- heavily vanadium-doped 3C-SiC (F-43m) with 1.56% silicon-site substitution (7.6×10²⁰ cm⁻³), periodic array of neutral dopants, at the undoped r2SCAN lattice, site symmetry -42m, no spin-orbit coupling: DFT (r2SCAN) (remark: not checked against measurements; another form is close in energy, and other methods may prefer it) mean energy of the minority-spin V d level in the conduction band above the valence band edge 3.14 eV, minority-spin V d conduction-band level bottom above the VBM 2.42 eV, E_top of the minority-spin V d conduction-band level − E_VBM 3.93 eV, electron filling of the minority-spin vanadium d level within the conduction band 0.0 %, V weight of the minority-spin V d level in the CB 54 %
- Si3Ge in the P-4m2 structure with 6.25% substitution of Ge by V (7.5×10²⁰ cm⁻³), ordered alloy, periodic array of neutral dopants, at the undoped r2SCAN lattice, no spin-orbit coupling: DFT (r2SCAN) (remark: not checked against measurements) mean energy of the minority-spin V d level in the conduction band above the valence band edge 1.44 eV, minority-spin V d conduction-band level bottom above the VBM 0.60 eV, E_top of the minority-spin V d conduction-band level − E_VBM 2.55 eV, electron filling of the minority-spin vanadium d level within the conduction band 0.0 %, V weight of the minority-spin V d level in the CB 48 %